Calculated properties

r2SCAN+rVV10 on r2SCAN geometries run on excess Ru atom in non-crystalline TeO2, charge 0, mean over cells (remark: not checked against measurements; a learned potential made the glass; a lower path may be missing) finished: barrier to migrate 10 Å from its lowest site = 2.90 eV